Simulation summary

rev-vdW-DF2 predicts that AsB3GaN3 (No. 8) has a hole mass (harmonic mean over directions) of 0.387 m_e.
DFT (PBE) gives Ge3Sn3N8 (Pm) (remark: doubtful) a hole mass (harmonic mean over directions) of 1.635 m_e.